First-principles data

Compound; Case; Theory; Remark; Length of the new N-H bond in the product [Å]
β-Si3N4(0001) with a NH2 coverage of 6.0 nm⁻² and a NH coverage of 6.0 nm⁻²; "etch step (*N)SiF3 + HCl(g) + H2O(g) → *NH + H2O(g) + SiClF3(g) (HCl breaking the last Si-N back bond, with H2O as the proton's relay; once the site has reacted with 2 HF; the site also has a dative bond), 1.50 nm² cell"; r2SCAN+rVV10; "other bonds change too; the reference surface relaxed to a lower form"; 1.01
bare cubic TaN(100), distorted; "etch step *NH + HCl(g) → Cl (on 1 Ta) + *NH-H (HCl splitting its H-Cl bond; once the site has reacted with 1 HCl), 1.54 nm² cell"; r2SCAN+rVV10; the ideal slab's distortion is peculiar to this cell; 1.02